Simulation summary

Q: What does DFT (r2SCAN) give for a (010) slab of WIr [Pnma]?
A: The surface energy per unit area is 2.73 J/m2.